Ca5InSi2 in Fmmm, neutral Ca vacancy (14-fold site), 32-atom cell by r2SCAN → electronic DOS in a window of about ±0.4 eV centered on the Fermi energy 0.668 states/eV per atom
Al2Ag2Se3Te in C2, no. 5 by HSE06 → calculated max. energy gap near E_F 2.194 eV, calculated highest occupied to lowest unoccupied eigenvalue gap 2.194 eV
strontium gold phosphide (SrAu2P) in I-4m2, no. 119, (100) slab, d_slab = 6.5 Å by PBEsol → electronic DOS in a window of about ±0.2 eV centered on the Fermi energy 0.498 states/eV per atom
PbGeP2O8 in C2/c, Si substituting for Ge, 1 in 4 by DD-RSH-CAM → calculated max. energy gap near E_F 7.809 eV, calculated highest occupied to lowest unoccupied eigenvalue gap 7.809 eV
PbCdSnTe3 in Imm2, (010) surface, 12.6 Å film by BEEF-vdW (remark: doubtful: the gap is so narrow that the bands may be crossed or inverted) → calculated E_gap 0.06 eV
Rh2Pt3 intermetallic in I4/mmm, no. 139, neutral missing rhodium atom, calculated in a cell of 45 atoms by r2SCAN → average outward breathing displacement of the defect's nearest neighbours -0.054 Å, maximum change in position of a host atom 0.059 Å
YFrPo2 in P63/mmc, no. 194, neutral missing polonium atom, 32-atom cell, μ_i = μ_i(pure element) by mBEEF (remark: doubtful: it includes the strain energy of another functional's geometry) → ΔE_f 3.68 eV
hexagonal GaYO3 in P63cm, no. 185, carbon substitutional on gallium, 1 out of 6 by PBEsol (remark: doubtful) → net μ_spin per cell 0.159 μB, largest local spin magnetic moment μ_spin 0.009 μB
Sc8C2N3 in C2/m by PBEsol → electronic DOS in a window of about ±0.4 eV centered on the Fermi energy 0.556 states/eV per atom, Hill-averaged shear modulus G_H 86.63 GPa, Hill Young's modulus E_H 210.7 GPa, Poisson's ratio (Voigt–Reuss–Hill average) 0.216, v_L (polycrystal) 8.040 km s⁻¹, transverse wave speed c_T in a polycrystalline solid 4.840 km s⁻¹
Li2OsCl6 in R-3, sheet, 2 layers by rVV10 → electronic DOS in a window of about ±0.2 eV centered on the Fermi energy 0.668 states/eV per atom, electron spin polarization in an energy window around E_F -99.99 %, largest local spin magnetic moment μ_spin 1.276 μB
ZrNbN in P4/nmm by PBEsol → electronic DOS in a window of about ±0.2 eV centered on the Fermi energy 0.450 states/eV per atom, Hill-averaged shear modulus G_H 101.9 GPa, Hill Young's modulus E_H 264.0 GPa, second-order elastic constant C11 315.7 GPa, second-order elastic constant C12 176.0 GPa, second-order elastic constant C13 138.8 GPa
AuAg4In intermetallic, film with its surfaces parallel to the (100) planes, ≈13-Å-thick layer, indices in the ordered crystal's lattice basis by MGGAC → vacuum work function 4.17 eV
InNiGe in F-43m, (110) surface, 10.4 Å film by HSE06 → electronic DOS in a window of about ±0.2 eV centered on the Fermi energy 0.335 states/eV per atom
MgZr2Ti in P4/mmm, neutral Ti interstitial, 36-atom cell by PBEsol → electronic DOS in a window of about ±0.4 eV centered on the Fermi energy 0.960 states/eV per atom
MgGa2 intermetallic in P63/mmc, no. 194, (0001) slab, d_slab = 13.6 Å by HISS (remark: doubtful) → electronic DOS in a window of about ±0.2 eV centered on the Fermi energy 0.292 states/eV per atom
scandium manganese sulfide (Sc2MnS4) in C2/m, no. 12, arsenic substitutional on sulfur (4-fold site), 1 out of 16 by OFR2 (remark: doubtful: it includes the strain energy of another functional's geometry) → energy of substitution 2.63 eV
rubidium nickel sulfide (Rb2NiS2) in Immm, no. 71, (100) slab, d_slab = 10.3 Å by LDA → vacuum work function 2.30 eV
scandium chromium telluride (ScCr2Te4) in C2/m, no. 12 by HSE06 → electronic DOS in a window of about ±0.2 eV centered on the Fermi energy 0.175 states/eV per atom, electron spin polarization in an energy window around E_F 99.99 %, largest local spin magnetic moment μ_spin 3.681 μB
(11-20) HfTeH2 surface in R3m, no. 160, d_slab = 5.3 Å by LDA → ionisation energy 5.09 eV
HfCoAl5 intermetallic in P4/mmm, no. 123, neutral missing hafnium atom, calculated in a cell of 28 atoms by PBEsol → electronic DOS in a window of about ±0.4 eV centered on the Fermi energy 0.338 states/eV per atom
Ir5InAl4 intermetallic in P4/mmm, no. 123, (110) slab, d_slab = 8.4 Å by r2SCAN → average nearest-neighbour interatomic distance 2.561 Å, slab thickness between the outermost nuclei 7.027 Å, shortest interatomic distance d_min 2.493 Å
Sr3Ga3Ge2TaO14 in P321, no. 150 by HSE06 → calculated max. energy gap near E_F 5.372 eV, calculated highest occupied to lowest unoccupied eigenvalue gap 5.372 eV
potassium manganese fluoride (KMnF6) in R-3m, no. 166 by MS-PBEl → net magnetization 0.25 μB per atom
tungsten molybdenum silicide (WMoSi2) in P4mm, no. 99 by r2SCAN → a-axis lattice constant 3.176 Å, c-axis length 5.533 Å
LaCoNiGa5 intermetallic in Imm2, no. 44 by PET-OMat-S (machine-learned potential) → transverse wave speed c_T in a polycrystalline solid 2.394 km s⁻¹, Debye characteristic temperature from elastic data 307.5 K
Pd6SnTe2 in I4mm, (100) surface, 6.0 Å film by PBEsol → electronic DOS in a window of about ±0.2 eV centered on the Fermi energy 0.535 states/eV per atom
(100) IrCs2Cl4Br2 surface in I4/mmm, no. 139, d_slab = 11.1 Å by r2SCAN → electronic DOS in a window of about ±0.2 eV centered on the Fermi energy 0.528 states/eV per atom, electron spin polarization in an energy window around E_F -88.99 %, largest local spin magnetic moment μ_spin 0.635 μB
sodium copper carbide (NaCuC2) in P4/mmm, no. 123, (110) slab, d_slab = 10.5 Å by PBEsol+D3(BJ) → E_vac − E_CBM 3.87 eV
GaIn7P5As3 in P3m1, no. 156, neutral missing phosphorus atom (site 2 of 5), calculated in a cell of 48 atoms by HSE06 (remark: doubtful) → calculated max. energy gap near E_F 0.311 eV, net μ_spin per cell 1 μB
NbRhPtCu intermetallic in I-4m2, no. 119 by r2SCAN → E_f -0.55 eV/atom
ScHfGe2Sb2 in Imma, no. 74 by PBEsol → mean atomic volume 20.4 Å³/atom
iron cobalt tin silicide (Fe4Co2SnSi) in P-4m2, no. 115 by PBEsol → net magnetization 1.25 μB per atom